- AgCuF4 in P-1: r2SCAN+U magnetization M 0.00 μB/atom
- α′-NaV2O5: r2SCAN+U formation energy per atom -2.42 eV/atom
- Cs2WO3(TeO3) in P2_13: hybrid DFT (HSE06) mean atomic volume 19.0 Å^3/atom
- Sc2GeS5(001) in Imm2: DFT (r2SCAN) surface energy 0.29 J m-2